First-principles data

Compound & Space group & Case & Method & Result \\
\hline
MgCd$_{2}$ZnS$_{4}$ & R3m & neutral missing S atom (next to 3 Mg and 1 Zn), 32-atom cell, chemical potentials of the pure elements & PBEsol & defect formation enthalpy ΔH$_{f}$ 3.94 eV \\
MgZr$_{6}$Sn & P$\bar{6}$m2 & neutral Sn interstitial, 24-atom simulation cell & r2SCAN & DOS near E$_{F}$ (about ±0.4 eV) 0.951 states/eV per atom \\
BaMg$_{5}$Pt$_{2}$(010) & Immm & t$_{film}$ = 4.1 Å & LDA & WF 3.28 eV \\
ZrCu$_{6}$Ga$_{6}$ & C2/m & neutral Cu on the Ga site (site 3 of 3), 26-atom simulation cell & HSE06 & DOS near E$_{F}$ (about ±0.4 eV) 0.230 states/eV per atom \\
SrInGeH & P3m1 & Sn dopant on a Ge site, sublattice concentration 1/9 & HSE06 & calculated maximum gap around the Fermi energy 0.919 eV; calculated E$_{LUMO}$ − E$_{HOMO}$ 0.919 eV \\
SrThBr$_{6}$ & - & S dopant on a Br site (next to 2 Th) in a sheet, sublattice concentration 1/24 & HSE06 & E$_{vac}$ − E$_{CBM}$ 5.72 eV \\
MnFe$_{2}$Al$_{3}$ & - & (101)-oriented slab, ~8 Å slab cut parallel to the {310} planes of the cubic parent structure & PBEsol & DOS near E$_{F}$ (about ±0.2 eV) 1.082 states/eV per atom; largest local spin magnetic moment μ$_{spin}$ 2.698 μ_B \\
Sc$_{2}$In$_{2}$GaN$_{5}$(100) & C2/m & t$_{film}$ = 9.2 Å & HSE06 & calculated E$_{gap}$ 0.00 eV \\